{"compound": "SnTiO4", "space_group": "I-4m2", "method": "HSE06+BSE", "binding energy E_bind of the lowest momentum-direct exciton [eV]": 0.784, "optical gap (lowest bright exciton) [eV]": 3.580, "index of refraction n at a wavelength of 589 nm accounting for electron-hole attraction": 2.308}
{"compound": "ordered Sn0.125Ge0.125Si0.75", "space_group": "Pmm2", "system": "shear strain of +1.5% between the [010] and [001] directions", "method": "HSE06 hybrid DFT", "mean NN distance [angstrom]": 2.396, "d_min(Ge–first shell) [angstrom]": 2.407, "longest Ge–X distance (X = first-shell neighbor) [angstrom]": 2.424}
{"compound": "barium aluminum tantalate", "space_group": "P4/mmm", "method": "MACE-MPA-0 (machine-learned potential)", "lowest optical-branch frequency at the BZ center (negative for an imaginary mode) [cm⁻¹]": 56.92}
{"compound": "Hf3MgN4", "space_group": "Pm-3m", "method": "GGA-PBEsol", "lowest optical-branch frequency at the BZ center (negative for an imaginary mode) [cm⁻¹]": 139.7}
{"compound": "yttrium orthoferrite", "space_group": "R-3c", "system": "cell parameters taken from LaFeO3", "method": "r2SCAN meta-GGA", "largest atomic spin magnetic moment [Bohr magnetons]": 4.108}
{"compound": "L12 NbZn3", "space_group": "Pm-3m", "method": "PBEsol+DMFT", "maximum PM-phase persistent d-shell moment [Bohr magnetons]": 0.158, "max. instantaneous d moment [Bohr magnetons]": 1.777, "quasiparticle mass renormalisation": 1.138}
{"compound": "W2Nb2CN3", "space_group": "Pm", "method": "DFT-LDA", "average DOS within approximately ±0.2 eV of the Fermi level [states/eV per atom]": 0.258}
{"compound": "YZn2Ga2", "space_group": "I4/mmm", "method": "DFT-LDA", "remark": "without LO-TO splitting", "highest phonon wavenumber at q = 0 (without LO–TO splitting) [cm⁻¹]": 296}